First-principles data

* Cu₃Ni₂ (001) [#12], t_film = 15.9 Å: PBEsol mean distance to the nearest neighbour 2.433 Å, distance between the film's outermost nuclei 14.66 Å, shortest distance between two atoms 2.391 Å
* Ba₂HfO₉SrTi₂ [#65]: PBEsol+U (remark: doubtful: the cell and its end members may not have kept one structure) energy of mixing from Ba2SrTi3O9 and Ba2SrHf3O9 in the Cmmm structure 7.313 meV/atom
* ordered Ge₀.₅Si₀.₅C [#156]: PBEsol volume 11.1 Å³ per atom
* MoSeTe, neutral Mo-on-Se antisite in a sheet, 36-atom cell, from the pure elements: MACE-MPA-0 (machine-learned potential) defect formation energy 3.73 eV
* C₄Ta₃W [#221]: PET-OMAD-S (machine-learned potential) bulk modulus 321 GPa
* MoN [#194], P_{N} center, sublattice concentration 1/16: PBEsol substitution energy 1.95 eV
* BiSbTe₃ [#160], nanosheet, 3L: r²SCAN+rVV10 (remark: doubtful) electron affinity 4.49 eV
* NbS₂Se₂W, V_{Se} (q = 0) center (next to 2 Nb and 1 W) in a sheet, 36 atoms per supercell: GFN1-xTB (tight binding) density of states within about 0.4 eV of the Fermi level 0.513 states/eV per atom